DFT (PBEsol) predicts that NiRu2Mo (P-6m2, no. 187) (P = 1.5 GPa) has a basal-plane ρλ of 5.390 10⁻¹⁶ Ω m² and a ρλ figure of merit for c-axis transport of 6.286 10⁻¹⁶ Ω m².